First-principles data

formula	symmetry	case	method	result	experimental value
YScInN3	P3m1	-	GGA-PBE	lattice constant a 3.357 Å; lattice constant c 8.045 Å	-
V3Al	Pm-3n	point defect Ga(Al), 12.5% Ga	GGA-PBEsol	lattice constant a 4.762 Å; mean distance from the doped site to its 12 nearest neighbours 2.663 Å; change in volume per atom -0.171 %	-
(11-20) SnGeSi4 surface	P3m1	6.1 Å film, hydrogen-capped	GGA-PBE	ionization potential 4.83 eV	-
beta-ZrSi	Cmcm	-	MACE-MPA-0 (machine-learned potential)	formation energy -0.94 eV per atom	ZrSi (phase not stated): formation enthalpy -155 kJ/mol (298 K)